Calculated properties

The (0001) surface of beta-germanium nitride (P63/m) (4.6 Å film) was studied in PBEsol (remark: doubtful), where its average distance from each atom to its closest neighbor equals 1.789 angstrom and its shortest interatomic distance equals 1.731 angstrom.

Within PBEsol, the (010) surface of Cd2ZnTe3 (Imm2) (20.2 Å film) is found to have an average distance from each atom to its closest neighbor of 2.686 angstrom, a separation of the film's two opposite outermost atomic planes of 18.23 angstrom and a shortest interatomic distance of 2.606 angstrom.